compound & space group & system & method & remark & isotropic ¹⁷O hyperfine coupling a [MHz] & axial ¹⁷O hyperfine coupling b (A∥ = a + 2b) [MHz] & quadrupole coupling eQVzz/h of ¹⁷O [MHz] & net spin on the atom (in its Voronoi cell) [electrons] \\
\hline
monoclinic hafnium oxide & - & Ru$_\text{Hf}$, charge -3, spin 1/2, about C1 symmetry, nucleus: O with 2 Hf at 1.93 to 1.94 Å, 3.13 Å from the atom with the most spin & DD-PBE0 on HSE06 geometries & this charge is never the stable one & -2.63 & -0.92 & 1.31 & 0.006 \\
alpha-quartz silica & P3$_2$21 & Ge$_\text{Si}$–O$_\text{i}$ center, charge +2, spin 1, about C1 symmetry, nucleus: O with 1 O at 1.22 Å and 1 Si at 1.93 Å, 1.22 Å from the atom with the most spin & PBEsol on HSE06 geometries & - & -23.4 & 31.3 & -9.49 & 0.698 \\
alpha-alumina & - & Cu$_\text{Al}$, charge -1, spin 1/2, about C1 symmetry, nucleus: O with 3 Al at 1.80 to 1.91 Å and 1 Cu at 2.16 Å, 2.16 Å from the atom with the most spin & DD-PBE0 on HSE06 geometries & - & -8.50 & -3.76 & 2.54 & 0.015 \\